Simulation summary

Q: What does r²SCAN ΔSCF on r²SCAN+rVV10 geometries give for a surface Ru atom (bonded to 9 Ru, and to Si of the adsorbate; 1.2 Å below the adsorbate-free surface's top heavy atom) beside reacted SiI4 (split into ISi (on O and Ru) and 3 × I (on Ru)) on (2×2)-O_hcp/Ru(0001) at θ_O = 0.25 (surface coverage 0.99 nm⁻²) (remark: its lab check passed, but had no case like this; other products may be lower)?
A: The Ru 3d5/2 binding energy (referenced to the Fermi level, calibrated to one measured line) is 279.77 eV, the Ru 3d5/2 BE shift from the substrate signal is -0.23 eV, the initial-state Ru 3d5/2 chemical shift referenced to the substrate signal is -0.28 eV and the final-state component of the Ru 3d5/2 CLS (referenced to the substrate line) is 0.05 eV.

Q: What does RPBE ΔSCF on r²SCAN+rVV10 geometries give for a surface Ru atom (bonded to 6 Al and 4 Ru, and to 3 C of the adsorbate; 0.1 Å above the adsorbate-free surface's top heavy atom) beside reacted hexafluorobutadiene (split into 3 × F (on Al and Ru) and C4F3 (on Al and Ru)) on bare, unpassivated (110) RuAl (surface coverage 1.00 nm⁻²) (remark: its lab check passed, but had no case like this; its calibration, in a metal, may not carry over; other products may be lower)?
A: The Ru 3d5/2 binding energy (referenced to the Fermi level, calibrated to one measured line) is 279.53 eV.